Computed values

At the r2SCAN level, Au8Zn2Ge (Cm) shows a ⟨q_Bader⟩(Au) of -0.23 e, a ⟨q_Bader⟩(Zn) of 0.67 e and a ⟨q_Bader⟩(Ge) of 0.49 e.